Computed values

superlattice of alternating (001) layers of rock-salt MgO and ZnO, 2 and 1 cation planes in turn, stress-free / DFT-LDA (remark: not checked against measurements) / energy with respect to 0.667 rock-salt MgO + 0.333 wurtzite ZnO: 60.9 meV per formula unit